1. amorphous phase of In-Ga-Zn-O with 2:1:1 cation stoichiometry, O atom (bonded to 2 Ga and 1 Zn; to 1 In, 1 Ga and 1 Zn without the defect; 1.57 Å from the defect) at an O vacancy (charge +2; the missing O was bonded to 1 In, 2 Ga and 1 Zn; nearest metals Ga at 2.1 Å, Ga at 2.2 Å, In at 2.7 Å, Ga at 3.0 Å and Zn at 3.1 Å): r2SCAN (remark: not checked against measurements; a learned potential made the glass; includes a lasting rearrangement of the glass; without the cell's charged background, about 0.2 eV higher per unit of positive charge; with the core hole its sign may differ) initial-state ΔBE(O 1s) vs. the O mean in the defect-free film 0.15 eV, initial-state O 1s core-level binding energy shift relative to the same atom in the defect-free structure 0.01 eV
2. amorphous phase of In-Ga-Zn-O with 1:1:4 cation stoichiometry, O atom (bonded to 1 In, 1 Ga and 2 Zn; 2.78 Å from the defect) at an O vacancy (charge 0; the missing O was bonded to 1 In, 1 Ga and 1 Zn; nearest metals In at 1.1 Å, Zn at 1.8 Å, Ga at 2.9 Å, Zn at 3.1 Å and Zn at 3.3 Å): r2SCAN (remark: not checked against measurements; a learned potential made the glass; with the core hole its sign may differ) initial-state ΔBE(O 1s) vs. the O mean in the defect-free film 0.63 eV, initial-state O 1s core-level binding energy shift relative to the same atom in the defect-free structure -0.06 eV
3. amorphous phase of In-Ga-Zn-O with 5:1:6 cation stoichiometry, O atom (bonded to 1 In and 2 Zn; 3.16 Å from the defect) at interstitial H (charge -1; as a hydroxyl; nearest metals Zn at 2.5 Å, In at 2.6 Å, In at 2.6 Å, Ga at 2.7 Å and Zn at 2.9 Å): r2SCAN (remark: not checked against measurements; a learned potential made the glass; it may ionize in a larger cell; metals trap two of the electrons, and in HSE06 such forms are almost never as stable as charge +1; without the cell's charged background, about 0.2 eV higher per unit of positive charge; with the core hole its sign may differ) initial-state ΔBE(O 1s) vs. the O mean in the defect-free film -0.67 eV, initial-state O 1s core-level binding energy shift relative to the same atom in the defect-free structure -0.26 eV
4. amorphous Ga-Zn oxide (Ga:Zn = 1:2), O atom (bonded to 2 Ga and 2 Zn; 2.52 Å from the defect) at an O vacancy holding one H (charge -1; as H on metal; the missing O was bonded to 1 Ga and 3 Zn; nearest metals Zn at 1.5 Å, Zn at 1.6 Å, Zn at 1.8 Å, Zn at 2.0 Å and Zn at 3.3 Å): r2SCAN (remark: not checked against measurements; a learned potential made the glass; metals trap two of the electrons, and in HSE06 such forms are almost never as stable as charge +1; without the cell's charged background, about 0.2 eV higher per unit of positive charge; with the core hole its sign may differ) initial-state ΔBE(O 1s) vs. the O mean in the defect-free film 0.03 eV, initial-state O 1s core-level binding energy shift relative to the same atom in the defect-free structure 0.18 eV
5. low-density a-InGaZnO4 (ρ = 5.53 g/cm³), O atom (bonded to 2 In, 1 Ga and 1 Zn; to 1 In, 1 Ga and 1 Zn without the defect; 3.76 Å from the defect) at interstitial H (charge +1; as a hydroxyl; nearest metals Ga at 2.5 Å, In at 2.7 Å, In at 2.7 Å, In at 2.8 Å and Zn at 3.1 Å): r2SCAN (remark: not checked against measurements; a learned potential made the glass; without the cell's charged background, about 0.2 eV higher per unit of positive charge; with the core hole its sign may differ) initial-state ΔBE(O 1s) vs. the O mean in the defect-free film 0.03 eV, initial-state O 1s core-level binding energy shift relative to the same atom in the defect-free structure -0.05 eV
6. amorphous phase of In-Ga-Zn-O with 3:1:2 cation stoichiometry, O atom (bonded to 2 In and 1 Ga; 2.58 Å from the defect) at an O vacancy holding one H (charge -1; as H on metal; the missing O was bonded to 3 In; nearest metals In at 1.5 Å, In at 2.2 Å, Ga at 2.5 Å, In at 2.7 Å and In at 3.5 Å): r2SCAN (remark: not checked against measurements; a learned potential made the glass; it may ionize in a larger cell; metals trap two of the electrons, and in HSE06 such forms are almost never as stable as charge +1; includes a lasting rearrangement of the glass; without the cell's charged background, about 0.2 eV higher per unit of positive charge; with the core hole its sign may differ) initial-state ΔBE(O 1s) vs. the O mean in the defect-free film -0.10 eV, initial-state O 1s core-level binding energy shift relative to the same atom in the defect-free structure 0.20 eV
7. amorphous phase of In-Ga-Zn-O with 2:1:2 cation stoichiometry, O atom (bonded to 2 In and 2 Zn; 2.90 Å from the defect) at an O vacancy holding one H (charge +1; as H on metal; the missing O was bonded to 3 In; nearest metals In at 2.1 Å, In at 2.1 Å, In at 2.6 Å, In at 3.3 Å and Zn at 3.5 Å): r2SCAN (remark: not checked against measurements; a learned potential made the glass; without the cell's charged background, about 0.2 eV higher per unit of positive charge; with the core hole its sign may differ) initial-state ΔBE(O 1s) vs. the O mean in the defect-free film 0.71 eV, initial-state O 1s core-level binding energy shift relative to the same atom in the defect-free structure 0.24 eV
8. amorphous In-Ga-O with In:Ga = 1:1, O atom (bonded to 3 In and 1 Ga; 3.06 Å from the defect) at an O vacancy holding two H (charge +2; as one H on metal and a hydroxyl; the missing O was bonded to 1 In and 2 Ga; nearest metals Ga at 1.6 Å, In at 2.1 Å, Ga at 2.7 Å, Ga at 3.0 Å and In at 3.2 Å): r2SCAN (remark: not checked against measurements; a learned potential made the glass; without the cell's charged background, about 0.2 eV higher per unit of positive charge; with the core hole its sign may differ) initial-state ΔBE(O 1s) vs. the O mean in the defect-free film -0.27 eV, initial-state O 1s core-level binding energy shift relative to the same atom in the defect-free structure 0.40 eV
9. amorphous phase of In-Ga-Zn-O with 1:2:1 cation stoichiometry, O atom (bonded to 2 Ga and 1 Zn; to 1 In, 2 Ga and 1 Zn without the defect; 2.02 Å from the defect) at interstitial H (charge -1; as a hydroxyl; nearest metals Ga at 2.4 Å, Zn at 2.5 Å, Zn at 2.5 Å, In at 2.6 Å and Ga at 2.8 Å): r2SCAN (remark: not checked against measurements; a learned potential made the glass; metals trap two of the electrons, and in HSE06 such forms are almost never as stable as charge +1; without the cell's charged background, about 0.2 eV higher per unit of positive charge; with the core hole its sign may differ) initial-state ΔBE(O 1s) vs. the O mean in the defect-free film 0.21 eV, initial-state O 1s core-level binding energy shift relative to the same atom in the defect-free structure -0.21 eV
10. glassy In2O3, O atom (bonded to 4 In; 2.84 Å from the defect) at an O vacancy holding one H (charge +1; as H on metal; the missing O was bonded to 4 In; nearest metals In at 2.0 Å, In at 2.5 Å, In at 2.6 Å, In at 3.0 Å and In at 3.7 Å): r2SCAN (remark: not checked against measurements; a learned potential made the glass; without the cell's charged background, about 0.2 eV higher per unit of positive charge; with the core hole its sign may differ) initial-state ΔBE(O 1s) vs. the O mean in the defect-free film 0.44 eV, initial-state O 1s core-level binding energy shift relative to the same atom in the defect-free structure -0.09 eV
11. amorphous In-Ga-Zn oxide (In:Ga:Zn = 1:3:2), O atom (bonded to 1 In, 1 Ga and 1 Zn; 3.36 Å from the defect) at an O vacancy (charge +2; the missing O was bonded to 2 In and 1 Ga; nearest metals Ga at 2.0 Å, Ga at 2.4 Å, In at 2.4 Å, In at 3.0 Å and Ga at 3.0 Å): r2SCAN (remark: not checked against measurements; a learned potential made the glass; includes a lasting rearrangement of the glass; without the cell's charged background, about 0.2 eV higher per unit of positive charge; with the core hole its sign may differ) initial-state ΔBE(O 1s) vs. the O mean in the defect-free film -0.35 eV, initial-state O 1s core-level binding energy shift relative to the same atom in the defect-free structure 0.02 eV
12. amorphous phase of In-Ga-Zn-O with 5:1:3 cation stoichiometry, O atom (bonded to 4 In; 3.97 Å from the defect) at an O vacancy (charge +2; the missing O was bonded to 4 In; nearest metals In at 2.1 Å, In at 2.4 Å, In at 2.5 Å, In at 2.6 Å and Zn at 3.7 Å): r2SCAN (remark: not checked against measurements; a learned potential made the glass; without the cell's charged background, about 0.2 eV higher per unit of positive charge; with the core hole its sign may differ) initial-state ΔBE(O 1s) vs. the O mean in the defect-free film 0.24 eV, initial-state O 1s core-level binding energy shift relative to the same atom in the defect-free structure -0.27 eV
13. amorphous In-Ga-Zn oxide (In:Ga:Zn = 4:2:3), O atom (bonded to 2 In and 2 Zn; 3.03 Å from the defect) at an O vacancy holding one H (charge +1; as H on metal; the missing O was bonded to 1 In, 1 Ga and 2 Zn; nearest metals Zn at 1.9 Å, Zn at 2.0 Å, Ga at 2.9 Å, Ga at 3.0 Å and In at 3.7 Å): r2SCAN (remark: not checked against measurements; a learned potential made the glass; includes a lasting rearrangement of the glass; without the cell's charged background, about 0.2 eV higher per unit of positive charge; with the core hole its sign may differ) initial-state ΔBE(O 1s) vs. the O mean in the defect-free film 0.16 eV, initial-state O 1s core-level binding energy shift relative to the same atom in the defect-free structure -0.03 eV
14. amorphous In-Ga-Zn oxide (In:Ga:Zn = 3:2:1), O atom (bonded to 3 In and 1 Ga; 2.80 Å from the defect) at an O vacancy holding one H (charge -1; as H on metal; the missing O was bonded to 3 In and 1 Ga; nearest metals Ga at 2.0 Å, In at 2.3 Å, In at 2.3 Å, In at 2.8 Å and Zn at 3.5 Å): r2SCAN (remark: not checked against measurements; a learned potential made the glass; it may ionize in a larger cell; metals trap two of the electrons, and in HSE06 such forms are almost never as stable as charge +1; includes a lasting rearrangement of the glass; without the cell's charged background, about 0.2 eV higher per unit of positive charge; with the core hole its sign may differ) initial-state ΔBE(O 1s) vs. the O mean in the defect-free film 0.07 eV, initial-state O 1s core-level binding energy shift relative to the same atom in the defect-free structure -0.24 eV
15. amorphous phase of In-Ga-Zn-O with 3:1:1 cation stoichiometry, O atom (bonded to 1 In, 1 Ga and 1 Zn; 2.92 Å from the defect) at an O vacancy (charge +2; the missing O was bonded to 2 In and 2 Zn; nearest metals Zn at 2.2 Å, Zn at 2.7 Å, In at 2.9 Å, Ga at 3.1 Å and Ga at 3.1 Å): r2SCAN (remark: not checked against measurements; a learned potential made the glass; without the cell's charged background, about 0.2 eV higher per unit of positive charge; with the core hole its sign may differ) initial-state ΔBE(O 1s) vs. the O mean in the defect-free film 0.37 eV, initial-state O 1s core-level binding energy shift relative to the same atom in the defect-free structure 0.24 eV
16. amorphous In-Zn-O with In:Zn = 1:5, O atom (bonded to 3 In and 1 Zn; 3.80 Å from the defect) at interstitial H (charge +1; as a hydroxyl; nearest metals Zn at 2.4 Å, Zn at 2.5 Å, Zn at 2.6 Å, Zn at 2.6 Å and Zn at 2.7 Å): r2SCAN (remark: not checked against measurements; a learned potential made the glass; includes a lasting rearrangement of the glass; without the cell's charged background, about 0.2 eV higher per unit of positive charge; with the core hole its sign may differ) initial-state ΔBE(O 1s) vs. the O mean in the defect-free film 0.33 eV, initial-state O 1s core-level binding energy shift relative to the same atom in the defect-free structure -0.14 eV
17. amorphous In-Zn oxide (In:Zn = 1:2), O atom (bonded to 1 In and 3 Zn; to 2 In and 2 Zn without the defect; 1.89 Å from the defect) at an O vacancy holding one H (charge -1; as H on metal; the missing O was bonded to 2 In and 2 Zn; nearest metals Zn at 1.9 Å, Zn at 2.0 Å, In at 2.2 Å, In at 2.4 Å and Zn at 3.3 Å): r2SCAN (remark: not checked against measurements; a learned potential made the glass; it may ionize in a larger cell; metals trap two of the electrons, and in HSE06 such forms are almost never as stable as charge +1; without the cell's charged background, about 0.2 eV higher per unit of positive charge; with the core hole its sign may differ) initial-state ΔBE(O 1s) vs. the O mean in the defect-free film 0.09 eV, initial-state O 1s core-level binding energy shift relative to the same atom in the defect-free structure 0.15 eV
18. amorphous Ga2O3, O atom (neighbours Ga at 1.80 Å (which has 4 O), Ga at 1.82 Å (4 O), Ga at 2.34 Å (4 O); 3.01 Å from the defect) at an O vacancy (charge 0; the missing O was bonded to 3 Ga; nearest metals Ga at 1.1 Å, Ga at 1.7 Å, Ga at 2.6 Å, Ga at 3.1 Å and Ga at 3.5 Å): r2SCAN (remark: not checked against measurements; a learned potential made the glass; with the core hole its sign may differ) initial-state ΔBE(O 1s) vs. the O mean in the defect-free film -0.51 eV, initial-state O 1s core-level binding energy shift relative to the same atom in the defect-free structure -0.53 eV
19. amorphous phase of In-Ga-Zn-O with 4:1:1 cation stoichiometry, O atom (bonded to 2 In, 1 Ga and 1 Zn; 3.68 Å from the defect) at an O vacancy holding one H (charge +1; as H on metal; the missing O was bonded to 4 In; nearest metals In at 2.0 Å, In at 2.3 Å, In at 2.6 Å, In at 2.6 Å and In at 3.5 Å): r2SCAN (remark: not checked against measurements; a learned potential made the glass; without the cell's charged background, about 0.2 eV higher per unit of positive charge; with the core hole its sign may differ) initial-state ΔBE(O 1s) vs. the O mean in the defect-free film 0.19 eV, initial-state O 1s core-level binding energy shift relative to the same atom in the defect-free structure 0.07 eV
20. amorphous phase of In-Ga-Zn-O with 2:3:1 cation stoichiometry, O atom (bonded to 3 Ga; 3.40 Å from the defect) at interstitial H (charge -1; as H on metal; nearest metals Ga at 1.6 Å, In at 2.2 Å, Ga at 3.0 Å, Zn at 3.0 Å and Ga at 3.3 Å): r2SCAN (remark: not checked against measurements; a learned potential made the glass; usually not the lowest form at this charge; includes a lasting rearrangement of the glass; without the cell's charged background, about 0.2 eV higher per unit of positive charge; with the core hole its sign may differ) initial-state ΔBE(O 1s) vs. the O mean in the defect-free film 0.33 eV, initial-state O 1s core-level binding energy shift relative to the same atom in the defect-free structure 0.01 eV
21. amorphous phase of In-Ga-Zn-O with 1:4:1 cation stoichiometry, O atom (bonded to 1 In and 2 Ga; 3.39 Å from the defect) at interstitial H (charge +1; as a hydroxyl; nearest metals Ga at 2.4 Å, Ga at 2.5 Å, Ga at 2.6 Å, Ga at 2.6 Å and In at 2.7 Å): r2SCAN (remark: not checked against measurements; a learned potential made the glass; without the cell's charged background, about 0.2 eV higher per unit of positive charge; with the core hole its sign may differ) initial-state ΔBE(O 1s) vs. the O mean in the defect-free film -0.08 eV, initial-state O 1s core-level binding energy shift relative to the same atom in the defect-free structure 0.17 eV
22. amorphous In-Zn-O with In:Zn = 1:3, O atom (bonded to 2 In and 2 Zn; 2.70 Å from the defect) at an O vacancy (charge 0; the missing O was bonded to 3 In and 1 Zn; nearest metals In at 2.0 Å, In at 2.0 Å, In at 2.7 Å, Zn at 2.7 Å and Zn at 2.9 Å): r2SCAN (remark: not checked against measurements; a learned potential made the glass; it may ionize in a larger cell; with the core hole its sign may differ) initial-state ΔBE(O 1s) vs. the O mean in the defect-free film 0.38 eV, initial-state O 1s core-level binding energy shift relative to the same atom in the defect-free structure 0.21 eV
23. amorphous In-Zn-O with In:Zn = 5:1, O atom (bonded to 4 In; 3.97 Å from the defect) (the lower in shift of 2 such) at an O vacancy (charge +2; the missing O was bonded to 4 In; nearest metals In at 2.1 Å, In at 2.2 Å, In at 2.3 Å, In at 2.3 Å and In at 3.4 Å): r2SCAN (remark: not checked against measurements; a learned potential made the glass; includes a lasting rearrangement of the glass; without the cell's charged background, about 0.2 eV higher per unit of positive charge; with the core hole its sign may differ) initial-state ΔBE(O 1s) vs. the O mean in the defect-free film 0.39 eV, initial-state O 1s core-level binding energy shift relative to the same atom in the defect-free structure -0.05 eV
24. amorphous In-Ga-Zn oxide (In:Ga:Zn = 1:1:2), O atom (bonded to 1 Ga and 2 Zn; 3.08 Å from the defect) at an O vacancy holding one H (charge +1; as H on metal; the missing O was bonded to 1 In, 1 Ga and 2 Zn; nearest metals In at 2.0 Å, Zn at 2.3 Å, Zn at 2.4 Å, Ga at 2.7 Å and Zn at 3.5 Å): r2SCAN (remark: not checked against measurements; a learned potential made the glass; includes a lasting rearrangement of the glass; without the cell's charged background, about 0.2 eV higher per unit of positive charge; with the core hole its sign may differ) initial-state ΔBE(O 1s) vs. the O mean in the defect-free film 0.42 eV, initial-state O 1s core-level binding energy shift relative to the same atom in the defect-free structure 0.49 eV
25. amorphous In-Ga-O with In:Ga = 1:5, O atom (bonded to 1 In and 3 Ga; 2.55 Å from the defect) at interstitial H (charge -1; as a hydroxyl; nearest metals Ga at 2.3 Å, Ga at 2.4 Å, In at 2.6 Å, Ga at 2.8 Å and Ga at 3.0 Å): r2SCAN (remark: not checked against measurements; a learned potential made the glass; metals trap two of the electrons, and in HSE06 such forms are almost never as stable as charge +1; without the cell's charged background, about 0.2 eV higher per unit of positive charge; with the core hole its sign may differ) initial-state ΔBE(O 1s) vs. the O mean in the defect-free film -0.16 eV, initial-state O 1s core-level binding energy shift relative to the same atom in the defect-free structure -0.51 eV
26. amorphous In-Ga-O with In:Ga = 1:2, O atom (bonded to 3 Ga; 2.64 Å from the defect) at interstitial H (charge +1; as a hydroxyl; nearest metals Ga at 2.3 Å, In at 2.5 Å, In at 2.5 Å, Ga at 2.7 Å and Ga at 2.9 Å): r2SCAN (remark: not checked against measurements; a learned potential made the glass; without the cell's charged background, about 0.2 eV higher per unit of positive charge; with the core hole its sign may differ) initial-state ΔBE(O 1s) vs. the O mean in the defect-free film 0.36 eV, initial-state O 1s core-level binding energy shift relative to the same atom in the defect-free structure 0.13 eV